{"formula": "gaseous Sc(OAc)3", "case": "name: tris(acetato)scandium", "xc": "binary-encounter-Bethe (BEB) theory on G0W0 levels//ωB97X-D3(BJ)", "remark": "not checked against measurements", "ionization rate constant Kiz for Maxwellian electrons at Te = 2 eV [m³/s]": 3e-16, "ionization rate constant Kiz for Maxwellian electrons at Te = 3 eV [m³/s]": 3.1e-15, "ionization rate constant Kiz for Maxwellian electrons at Te = 5 eV [m³/s]": 2.5e-14, "ionization rate constant Kiz for Maxwellian electrons at Te = 10 eV [m³/s]": 1.5e-13}
{"formula": "gaseous S2F2", "case": "name: disulfur difluoride", "xc": "binary-encounter-Bethe (BEB) theory on G0W0 levels//ωB97X-D3(BJ)", "remark": "not checked against measurements", "ionization rate constant Kiz for Maxwellian electrons at Te = 2 eV [m³/s]": 1.2e-16, "ionization rate constant Kiz for Maxwellian electrons at Te = 3 eV [m³/s]": 1.2e-15, "ionization rate constant Kiz for Maxwellian electrons at Te = 5 eV [m³/s]": 8.6e-15, "ionization rate constant Kiz for Maxwellian electrons at Te = 10 eV [m³/s]": 5e-14}
{"formula": "gaseous Cu(CO)2", "case": "name: dicarbonylcopper", "xc": "binary-encounter-Bethe (BEB) theory on G0W0 levels//ωB97X-D3(BJ)", "remark": "not checked against measurements", "ionization rate constant Kiz for Maxwellian electrons at Te = 2 eV [m³/s]": 9.3e-16, "ionization rate constant Kiz for Maxwellian electrons at Te = 3 eV [m³/s]": 3.9e-15, "ionization rate constant Kiz for Maxwellian electrons at Te = 5 eV [m³/s]": 1.6e-14, "ionization rate constant Kiz for Maxwellian electrons at Te = 10 eV [m³/s]": 6.9e-14}
{"formula": "gaseous Sn(OH)(dmamp)", "case": "name: (1-dimethylamino-2-methyl-2-propoxo)(hydroxo)tin", "xc": "binary-encounter-Bethe (BEB) theory on G0W0 levels//ωB97X-D3(BJ)", "remark": "not checked against measurements", "ionization rate constant Kiz for Maxwellian electrons at Te = 2 eV [m³/s]": 8.5e-16, "ionization rate constant Kiz for Maxwellian electrons at Te = 3 eV [m³/s]": 6.2e-15, "ionization rate constant Kiz for Maxwellian electrons at Te = 5 eV [m³/s]": 3.8e-14, "ionization rate constant Kiz for Maxwellian electrons at Te = 10 eV [m³/s]": 1.9e-13}
{"formula": "gaseous HfBr(NMe2)2", "case": "name: bromobis(dimethylamido)hafnium", "xc": "binary-encounter-Bethe (BEB) theory on G0W0 levels//ωB97X-D3(BJ)", "remark": "not checked against measurements", "ionization rate constant Kiz for Maxwellian electrons at Te = 2 eV [m³/s]": 1.8e-15, "ionization rate constant Kiz for Maxwellian electrons at Te = 3 eV [m³/s]": 1e-14, "ionization rate constant Kiz for Maxwellian electrons at Te = 5 eV [m³/s]": 4.9e-14, "ionization rate constant Kiz for Maxwellian electrons at Te = 10 eV [m³/s]": 2.2e-13}
{"formula": "gaseous MnCl(CO)4", "case": "name: tetracarbonylchloromanganese", "xc": "binary-encounter-Bethe (BEB) theory on G0W0 levels//ωB97X-D3(BJ)", "remark": "not checked against measurements", "ionization rate constant Kiz for Maxwellian electrons at Te = 2 eV [m³/s]": 4.2e-16, "ionization rate constant Kiz for Maxwellian electrons at Te = 3 eV [m³/s]": 3.2e-15, "ionization rate constant Kiz for Maxwellian electrons at Te = 5 eV [m³/s]": 2.1e-14, "ionization rate constant Kiz for Maxwellian electrons at Te = 10 eV [m³/s]": 1.1e-13}
{"formula": "gaseous Ir(hfac)(CO)2", "case": "name: dicarbonyl(hexafluoroacetylacetonato)iridium", "xc": "binary-encounter-Bethe (BEB) theory on G0W0 levels//ωB97X-D3(BJ)", "remark": "not checked against measurements", "ionization rate constant Kiz for Maxwellian electrons at Te = 2 eV [m³/s]": 5.5e-16, "ionization rate constant Kiz for Maxwellian electrons at Te = 3 eV [m³/s]": 4.2e-15, "ionization rate constant Kiz for Maxwellian electrons at Te = 5 eV [m³/s]": 2.8e-14, "ionization rate constant Kiz for Maxwellian electrons at Te = 10 eV [m³/s]": 1.6e-13}
{"formula": "gaseous Ti(OMe)4(OH2)", "case": "name: aquatetramethoxotitanium", "xc": "binary-encounter-Bethe (BEB) theory on G0W0 levels//ωB97X-D3(BJ)", "remark": "not checked against measurements", "ionization rate constant Kiz for Maxwellian electrons at Te = 2 eV [m³/s]": 5.4e-16, "ionization rate constant Kiz for Maxwellian electrons at Te = 3 eV [m³/s]": 4.6e-15, "ionization rate constant Kiz for Maxwellian electrons at Te = 5 eV [m³/s]": 3.1e-14, "ionization rate constant Kiz for Maxwellian electrons at Te = 10 eV [m³/s]": 1.7e-13}
{"formula": "gaseous ZrCl2(NH2)2", "case": "name: diamidodichlorozirconium", "xc": "binary-encounter-Bethe (BEB) theory on G0W0 levels//ωB97X-D3(BJ)", "remark": "not checked against measurements", "ionization rate constant Kiz for Maxwellian electrons at Te = 2 eV [m³/s]": 4.1e-16, "ionization rate constant Kiz for Maxwellian electrons at Te = 3 eV [m³/s]": 3.6e-15, "ionization rate constant Kiz for Maxwellian electrons at Te = 5 eV [m³/s]": 2.4e-14, "ionization rate constant Kiz for Maxwellian electrons at Te = 10 eV [m³/s]": 1.2e-13}
{"formula": "gaseous W(CO)5(SMe2)", "case": "name: pentacarbonyl(dimethyl sulfide)tungsten", "xc": "binary-encounter-Bethe (BEB) theory on Hartree-Fock orbitals with an ωB97M-V threshold", "remark": "not checked against measurements", "ionization rate constant Kiz for Maxwellian electrons at Te = 2 eV [m³/s]": 1.4e-15, "ionization rate constant Kiz for Maxwellian electrons at Te = 3 eV [m³/s]": 7.7e-15, "ionization rate constant Kiz for Maxwellian electrons at Te = 5 eV [m³/s]": 3.8e-14, "ionization rate constant Kiz for Maxwellian electrons at Te = 10 eV [m³/s]": 1.8e-13}
{"formula": "gaseous NbH3", "case": "name: niobium trihydride", "xc": "binary-encounter-Bethe (BEB) theory on G0W0 levels//ωB97X-D3(BJ)", "remark": "not checked against measurements; a structure keeps a stray imaginary mode", "ionization rate constant Kiz for Maxwellian electrons at Te = 2 eV [m³/s]": 5.3e-16, "ionization rate constant Kiz for Maxwellian electrons at Te = 3 eV [m³/s]": 3.5e-15, "ionization rate constant Kiz for Maxwellian electrons at Te = 5 eV [m³/s]": 1.8e-14, "ionization rate constant Kiz for Maxwellian electrons at Te = 10 eV [m³/s]": 7.4e-14}
{"formula": "gaseous RuCl(OH)", "case": "name: chloro(hydroxo)ruthenium", "xc": "binary-encounter-Bethe (BEB) theory on G0W0 levels//ωB97X-D3(BJ)", "remark": "not checked against measurements", "ionization rate constant Kiz for Maxwellian electrons at Te = 2 eV [m³/s]": 3.2e-16, "ionization rate constant Kiz for Maxwellian electrons at Te = 3 eV [m³/s]": 2.6e-15, "ionization rate constant Kiz for Maxwellian electrons at Te = 5 eV [m³/s]": 1.7e-14, "ionization rate constant Kiz for Maxwellian electrons at Te = 10 eV [m³/s]": 8.3e-14}